[HSE06//r2SCAN+rVV10] Si(111):H with one H on every top-layer Si atom, after uptake of 0.9 HCl per nm², 1.15 nm² surface cell (remark: a rebuilt layer, which a real surface needn't reach; r2SCAN+rVV10 missed its lab check on level shifts): vacuum-level shift ΔE_vac from the unmodified surface, with the slab-interior potential as reference = 0.34 eV
[rev-vdW-DF2//r2SCAN+rVV10] hydroxylated rutile SnO2(110), with 4.7 terminal OH and 4.7 bridging OH per nm², after adsorbing 6.2 HCl per nm², 1.29 nm² surface cell (remark: sensitive to the slab's thickness): vacuum-level shift ΔE_vac from the unmodified surface, with the slab-interior potential as reference = 1.06 eV
[RPBE//r2SCAN+rVV10] structurally rearranged fluorine-bearing amorphous HfO2 that has adsorbed 3.3 HF molecules per square nanometer, 1.20 nm² surface cell (remark: a rebuilt layer, which a real surface needn't reach; one patch of a glass that a learned potential made): vacuum-level shift ΔE_vac from the unmodified surface, with the slab-interior potential as reference = -0.42 eV
[RPBE//r2SCAN+rVV10] Si0.5Ge0.5(100)-(2×1), with one H on each dimer atom, after replacing 4.9 H per nm² by I, 1.23 nm² cell (remark: one random arrangement of the alloy; r2SCAN+rVV10 missed its lab check on level shifts): vacuum-level shift ΔE_vac from the unmodified surface, with the slab-interior potential as reference = 0.66 eV